Compound	Case	Functional	Force on the CuH group directed back towards the surface at 13.99 fs [eV/Å]	Force on the CuH group directed back towards the surface at 29.39 fs [eV/Å]	Force on the CuH group directed back towards the surface at 44.79 fs [eV/Å]	Force on the CuH group directed back towards the surface at 64.16 fs [eV/Å]	Force on the CuH group directed back towards the surface at 88.36 fs [eV/Å]	Force on the CuH group directed back towards the surface at 115.86 fs [eV/Å]
initially bare Cu(110), then modified (added H: 1.4 per nm²)	recoil ejection of CuH from the surface, kick along the outward normal to the group CuH as a whole with ligands that it shared with its neighbours, which has 7 Cu-Cu and 2 H-Cu bonds to the surface and whose Cu lies 0.51 Å below the highest atom, 0.72 nm² cell at 0 K, one trajectory after a recoil of 4.787 eV	r²SCAN molecular dynamics	1.47	1.65	1.71	1.47	1.01	0.73